Computed values

crystal; symmetry; case; functional; result
RbScO2; R-3m; -; DFT-r2SCAN; highest principal lattice thermal conductivity (LTC) at 300 K from an r2SCAN phonon BTE calculation 9.80 W/m·K
CaMoN3; C2/m; -; DFT-r2SCAN; highest principal lattice thermal conductivity (LTC) at 300 K from an r2SCAN phonon BTE calculation 9.71 W/m·K
SrAlSiN3; P21; -; DFT-r2SCAN; highest principal lattice thermal conductivity (LTC) at 300 K from an r2SCAN phonon BTE calculation 19.33 W/m·K
In3GaO6; R3; temperature: 300; DFT-r2SCAN; "highest principal lattice thermal conductivity (LTC) at 300 K from an r2SCAN phonon BTE calculation 10.78 W/m·K; mean κ_lat at 300 K with no phonon–isotope scattering (r2SCAN phonon BTE) 10.67 W/m·K; 4ph scattering rate Γ_4ph normalised by the total rate for heat-carrying modes at 300 K (BTE with r2SCAN force constants) 3.9 %; Λ at κ_cum/κ_L = 0.5 (r2SCAN phonon BTE, 300 K) 85.0 nm; lattice thermal conductivity along the a axis at 300 K from the Boltzmann transport equation with r2SCAN 10.78 W/m·K; lattice thermal conductivity along the b axis at 300 K (BTE, r2SCAN) 10.78 W/m·K"